Q: What does r²SCAN+rVV10//rev-vdW-DF2 give for the splitting of surface-bound Mo(NH₂)F₃ into surface-bound Mo(NH₂)F₂ and one fluorine adatom on the (001) face of beta-Mo₂N terminated by molybdenum and nitrogen (remark: the same calculation in rev-vdW-DF2 missed its lab check; may include the slab's own magnetism; an earlier saddle may be higher)?
A: The reaction barrier measured from the adsorbed reactant is 1.16 eV.

Task: estimate the r²SCAN+rVV10//rev-vdW-DF2 result for the O-transfer step from adsorbed CH₂CO to the Cu(111) surface, CH₂CO* → CH₂C* + O* (remark: the same calculation in rev-vdW-DF2 missed its lab check).
Answer: reaction barrier measured from the adsorbed reactant 1.13 eV and transition-state energy referenced to the vapour-phase reactant 0.58 eV

Task: estimate the rev-vdW-DF2 result for the H-transfer step from adsorbed CHCHC(O)CCHC to the Mo(110) surface, CHCHC(O)CCHC* → CCHC(O)CCHC* + H* (remark: this method missed its lab check).
Answer: reaction barrier measured from the adsorbed reactant 0.88 eV

Task: estimate the optB88-vdW//rev-vdW-DF2 result for CH₃C(O)₂CC(CH)O* → CH₃C(O)O* + CHC(C)O* on Ru(101̄5) (remark: the same calculation in rev-vdW-DF2 missed its lab check).
Answer: reaction barrier measured from the adsorbed reactant 0.70 eV

Task: estimate the r²SCAN+rVV10//rev-vdW-DF2 result for the surface reaction SiHF₃(a) → SiHF₂(a) + F(a) on the Si termination of hexagonal MoSi₂(101̄1) (remark: the same calculation in rev-vdW-DF2 missed its lab check).
Answer: reaction barrier measured from the adsorbed reactant 0.96 eV and transition-state energy referenced to the vapour-phase reactant 0.69 eV

Q: What does rev-vdW-DF2 give for the reaction Co(iPr-dad)2* → Co(CH3CH(CH3)NCHCNCH(CH3)CH3)(iPr-dad)* + H* on Si-terminated CoSi2(111) (iPr-dad: 1,4-diisopropyl-1,4-diazabutadiene) (remark: this method missed its lab check)?
A: The reaction barrier measured from the adsorbed reactant is 0.79 eV and the transition-state energy referenced to the vapour-phase reactant is -0.71 eV.

Q: What does rev-vdW-DF2 give for the reaction SiH3Br* → SiH2Br* + H* on Si-terminated Mo3Si(110) (remark: this method missed its lab check; it probably has a faster way to split; the top lies below the separated reactants or products)?
A: The reaction barrier measured from the adsorbed reactant is 0.16 eV and the transition-state energy referenced to the vapour-phase reactant is -1.48 eV.

Task: estimate the r²SCAN+rVV10//rev-vdW-DF2 result for COH* → OH* + C* on Al-terminated RuAl(100) (remark: the same calculation in rev-vdW-DF2 missed its lab check).
Answer: reaction barrier measured from the adsorbed reactant 0.05 eV

Task: estimate the rev-vdW-DF2 result for the reaction CH2OH* → CHOH* + H* on Si/Ti-terminated Ti5Si3(0001) (remark: this method missed its lab check; the program warned about an electronic state; the barrier may be too low, as DFT didn't follow the whole path).
Answer: reaction barrier measured from the adsorbed reactant 1.01 eV

Task: estimate the r²SCAN+rVV10//rev-vdW-DF2 result for the reaction Co(CH2CHCH2)(CO)* → Co(CO)* + CH2CHCH2* on Co/Si-terminated CoSi(100) precovered with 12.8 Si per nm² (1.17 nm² cell) (remark: the same calculation in rev-vdW-DF2 missed its lab check on clean surfaces' barriers; the surface itself rearranges; the layer rearranges into a higher form than its reference, and a lower one may exist; the slab's lower magnetic state isn't used).
Answer: reaction barrier measured from the adsorbed reactant 1.15 eV and Ea of the reverse step, with the products adsorbed apart as the reference 2.00 eV

Q: What does r²SCAN+rVV10//rev-vdW-DF2 give for C₂H₅* -> CH₃CH* + H* on γ-TiAl(110) with Al termination (remark: the same calculation in rev-vdW-DF2 missed its lab check; the slab's lower magnetic state isn't used)?
A: The reaction barrier measured from the adsorbed reactant is 0.69 eV.

Task: estimate the RPBE//rev-vdW-DF2 result for the dissociation of adsorbed CH₃CHCH into adsorbed CH₃CCH and H on the Al/Ni-terminated NiAl(110) surface.
Answer: reaction barrier measured from the adsorbed reactant 0.80 eV

Q: What does RPBE//rev-vdW-DF2 give for cleavage of the bond between Al and one CH₃CH(CH₂)CH₃ ligand in Al(CH₃CH(CH₂)CH₃)2(Me-amd)* yielding Al(CH₃CH(CH₂)CH₃)(Me-amd)* and CH₃CH(CH₂)CH₃* on the Al/Rh termination of RhAl(110) (Me-amd: N,N'-dimethylacetamidinate) (remark: the reactant is unbound in this method, so this means little)?
A: The reaction barrier measured from the adsorbed reactant is 0.32 eV.

Task: estimate the optB88-vdW//rev-vdW-DF2 result for the F-transfer step from adsorbed CFO to the Rh(211) surface, CFO* → CO* + F* (remark: the same calculation in rev-vdW-DF2 missed its lab check; the saddle is mainly another motion than the bond's breaking).
Answer: reaction barrier measured from the adsorbed reactant 0.36 eV

Q: What does RPBE//rev-vdW-DF2 give for SiIN(C(CH₃)(NCH(CH₃)₂))(CH(CH₃)₂)* → SiN(C(CH₃)(NCH(CH₃)₂))(CH(CH₃)₂)* + I* on Si-terminated NiSi₂(111)?
A: The reaction barrier measured from the adsorbed reactant is 0.27 eV.

Task: estimate the optB88-vdW//rev-vdW-DF2 result for the Cl-transfer step from adsorbed SiHCl to the Ir(111) surface, SiHCl* → SiH* + Cl* (remark: the same calculation in rev-vdW-DF2 missed its lab check).
Answer: reaction barrier measured from the adsorbed reactant 0.16 eV

Q: What does r²SCAN+rVV10//rev-vdW-DF2 give for the reaction cyclo[CH(Si)CHCHCHCH]* → (Cp)* + Si* on Si-terminated MnP-type RhSi(011) (axes b < a < c) (remark: the same calculation in rev-vdW-DF2 missed its lab check)?
A: The reaction barrier measured from the adsorbed reactant is 0.43 eV.

Task: estimate the RPBE//rev-vdW-DF2 result for the reaction cyclo[CH2CH2CHCHCH]* → CpH* + H* on Si-terminated C54-TiSi2(111).
Answer: reaction barrier measured from the adsorbed reactant 0.78 eV

Task: estimate the optB88-vdW//rev-vdW-DF2 result for the reaction SiHF2* → SiHF* + F* on Si-terminated TaSi2(10-12) (remark: the same calculation in rev-vdW-DF2 missed its lab check; the surface itself rearranges).
Answer: reaction barrier measured from the adsorbed reactant 0.23 eV

Q: What does RPBE//rev-vdW-DF2 give for the reaction Ta(cyclo[CCHCHCHCH])* → Ta* + cyclo[CCHCHCHCH]* on N-terminated ε-TaN(10-11) (remark: a much lower path may exist)?
A: The reaction barrier measured from the adsorbed reactant is 2.61 eV.

Task: estimate the r²SCAN+rVV10//rev-vdW-DF2 result for the elementary step CH₃NH₂* + * → CH₂NH₂* + H* on NbSi₂(101̄2) with Si termination (remark: the same calculation in rev-vdW-DF2 missed its lab check; the surface itself rearranges).
Answer: reaction barrier measured from the adsorbed reactant 1.52 eV

Task: estimate the optB88-vdW//rev-vdW-DF2 result for SiCl₄* dissociation to SiCl₃* + Cl* on Si-terminated PtSi(011) (cell axes ordered b < a < c) (remark: the same calculation in rev-vdW-DF2 missed its lab check).
Answer: reaction barrier measured from the adsorbed reactant 0.54 eV and transition-state energy referenced to the vapour-phase reactant 0.04 eV

Task: estimate the RPBE//rev-vdW-DF2 result for the reaction Ti(CH3)2Cp2* → Ti(CH3)Cp2* + CH3* on Al-terminated Al3Ti(110) (remark: it probably has a faster way to split; an earlier saddle may be higher; the reactant is unbound in this method, so this means little).
Answer: reaction barrier measured from the adsorbed reactant 0.22 eV

Q: What does optB88-vdW//rev-vdW-DF2 give for the reaction Ti(NH2)F2* → Ti(NH2)F* + F* on N/Ti-terminated TiN(100) (remark: the same calculation in rev-vdW-DF2 missed its lab check)?
A: The reaction barrier measured from the adsorbed reactant is 1.34 eV.

Task: estimate the RPBE//rev-vdW-DF2 result for the H-transfer step from adsorbed CH₃C(C)CH₂ to the W(110) surface, CH₃C(C)CH₂* → CH₃C(C)CH* + H*.
Answer: reaction barrier measured from the adsorbed reactant 0.38 eV

Task: estimate the optB88-vdW//rev-vdW-DF2 result for *SiBr₂I → *SiBr₂ + *I on t-WSi₂(112) (tetragonal phase, Si-terminated) (remark: the same calculation in rev-vdW-DF2 missed its lab check).
Answer: reaction barrier measured from the adsorbed reactant 0.21 eV

Q: What does r²SCAN+rVV10//rev-vdW-DF2 give for the reaction Ir(acac)(CO)2* → Ir(CO)2* + acac* on Al/Ir-terminated IrAl(110) (acac: acetylacetonate) (remark: the same calculation in rev-vdW-DF2 missed its lab check; DFT didn't follow the whole path)?
A: The reaction barrier measured from the adsorbed reactant is 1.06 eV and the transition-state energy referenced to the vapour-phase reactant is -2.09 eV.

Q: What does RPBE//rev-vdW-DF2 give for the reaction CH3C(CH3)N* → CH3C(CH2)N* + H* on Ni(111)?
A: The reaction barrier measured from the adsorbed reactant is 1.07 eV.

Task: estimate the r²SCAN+rVV10//rev-vdW-DF2 result for the elementary step CH₃NH* + * → CH₂NH* + H* on Al₃Ta(110) with Al termination (remark: the same calculation in rev-vdW-DF2 missed its lab check).
Answer: reaction barrier measured from the adsorbed reactant 1.92 eV

Task: estimate the optB88-vdW//rev-vdW-DF2 result for C2 dissociation (C2* → 2 C*) over Co(0001) (remark: the same calculation in rev-vdW-DF2 missed its lab check).
Answer: reaction barrier measured from the adsorbed reactant 1.49 eV